Simulation summary

Within r²SCAN, an O atom (bonded to 1 In and 2 Ga; 3.36 Å from the defect) at an O vacancy (charge +2; the missing O was bonded to 2 Ga and 1 Zn; nearest metals Ga at 1.9 Å, Zn at 2.1 Å, Ga at 2.6 Å, Ga at 3.4 Å and Ga at 3.4 Å) in In-Ga-Zn oxide (amorphous, 1:4:1 metal atomic ratio) (remark: not checked against measurements; a learned potential made the glass; includes a lasting rearrangement of the glass; without the cell's charged background, about 0.2 eV higher per unit of positive charge; with the core hole its sign may differ) is found to have an initial-state ΔBE(O 1s) vs. the O mean in the defect-free film of -0.10 eV and an O 1s binding energy shift in the initial-state approximation, relative to the same atom without the defect of -0.22 eV.
An O atom (bonded to 3 In; 2.67 Å from the defect) at interstitial H (charge -1; as H on metal; nearest metals In at 1.9 Å, In at 2.0 Å, In at 3.0 Å, Zn at 3.5 Å and Zn at 3.6 Å) in In-Ga-Zn oxide (amorphous, 2:1:3 metal atomic ratio) was studied in r²SCAN (remark: not checked against measurements; a learned potential made the glass; usually not the lowest form at this charge; includes a lasting rearrangement of the glass; without the cell's charged background, about 0.2 eV higher per unit of positive charge; with the core hole its sign may differ), where its initial-state ΔBE(O 1s) vs. the O mean in the defect-free film equals -0.52 eV and its O 1s binding energy shift in the initial-state approximation, relative to the same atom without the defect equals -0.33 eV.
An O atom (bonded to 2 In, 1 Ga and 1 Zn; 2.62 Å from the defect) at interstitial H (charge -1; as H on metal; nearest metals Zn at 1.7 Å, Zn at 1.8 Å, In at 3.0 Å, Ga at 3.0 Å and In at 3.2 Å) in amorphous In-Ga-Zn oxide (In:Ga:Zn = 2:1:2) was studied in r²SCAN (remark: not checked against measurements; a learned potential made the glass; usually not the lowest form at this charge; without the cell's charged background, about 0.2 eV higher per unit of positive charge; with the core hole its sign may differ), where its initial-state ΔBE(O 1s) vs. the O mean in the defect-free film equals 0.17 eV and its O 1s binding energy shift in the initial-state approximation, relative to the same atom without the defect equals -0.32 eV.
An O atom (bonded to 3 Ga and 1 Zn; 3.19 Å from the defect) at interstitial H (charge -1; as H on metal; nearest metals Ga at 1.6 Å, Ga at 2.3 Å, Ga at 2.6 Å, Ga at 3.0 Å and Ga at 3.2 Å) in amorphous Ga-Zn-O with Ga:Zn = 5:1 was studied in r²SCAN (remark: not checked against measurements; a learned potential made the glass; usually not the lowest form at this charge; without the cell's charged background, about 0.2 eV higher per unit of positive charge; with the core hole its sign may differ), where its initial-state ΔBE(O 1s) vs. the O mean in the defect-free film equals -0.04 eV and its O 1s binding energy shift in the initial-state approximation, relative to the same atom without the defect equals 0.08 eV.
Within r²SCAN, an O atom (bonded to 2 In and 2 Zn; 3.95 Å from the defect) at an O vacancy holding one H (charge -1; as H on metal; the missing O was bonded to 3 In and 1 Zn; nearest metals In at 1.8 Å, In at 2.3 Å, Zn at 2.7 Å, In at 3.7 Å and In at 3.8 Å) in amorphous In-Zn oxide (In:Zn = 2:1) (remark: not checked against measurements; a learned potential made the glass; it may ionize in a larger cell; metals trap two of the electrons, and in HSE06 such forms are almost never as stable as charge +1; without the cell's charged background, about 0.2 eV higher per unit of positive charge; with the core hole its sign may differ) is found to have an initial-state ΔBE(O 1s) vs. the O mean in the defect-free film of 0.20 eV and an O 1s binding energy shift in the initial-state approximation, relative to the same atom without the defect of -0.27 eV.
An O atom (bonded to 3 In and 1 Ga; 2.89 Å from the defect) at interstitial H (charge +1; as a hydroxyl; nearest metals Ga at 2.6 Å, In at 2.7 Å, In at 2.8 Å, In at 2.8 Å and Ga at 3.1 Å) in amorphous In-Ga oxide (In:Ga = 2:1) was studied in r²SCAN (remark: not checked against measurements; a learned potential made the glass; without the cell's charged background, about 0.2 eV higher per unit of positive charge; with the core hole its sign may differ), where its initial-state ΔBE(O 1s) vs. the O mean in the defect-free film equals 0.18 eV and its O 1s binding energy shift in the initial-state approximation, relative to the same atom without the defect equals 0.03 eV.
An O atom (bonded to 4 Zn; 2.97 Å from the defect) at an O vacancy holding one H (charge +1; as H on metal; the missing O was bonded to 1 Ga and 3 Zn; nearest metals Zn at 1.7 Å, Zn at 2.1 Å, Zn at 2.2 Å, Ga at 3.0 Å and Zn at 3.4 Å) in amorphous Ga-Zn-O with Ga:Zn = 1:5 was studied in r²SCAN (remark: not checked against measurements; a learned potential made the glass; without the cell's charged background, about 0.2 eV higher per unit of positive charge; with the core hole its sign may differ), where its initial-state ΔBE(O 1s) vs. the O mean in the defect-free film equals 0.12 eV and its O 1s binding energy shift in the initial-state approximation, relative to the same atom without the defect equals 0.09 eV.
An O atom (of a hydroxyl; neighbours In at 2.21 Å (which has 6 O), In at 2.24 Å (5 O), In at 2.37 Å (6 O); H at 0.992 Å; 0.99 Å from the defect) at interstitial H (charge +1; as a hydroxyl; nearest metals Ga at 2.5 Å, In at 2.6 Å, In at 2.6 Å, In at 2.9 Å and In at 3.1 Å) in amorphous In-Ga-Zn oxide (In:Ga:Zn = 5:1:3) was studied in r²SCAN (remark: not checked against measurements; a learned potential made the glass; without the cell's charged background, about 0.2 eV higher per unit of positive charge; with the core hole its sign may differ), where its initial-state ΔBE(O 1s) vs. the O mean in the defect-free film equals 0.87 eV and its O 1s binding energy shift in the initial-state approximation, relative to the same atom without the defect equals 1.35 eV.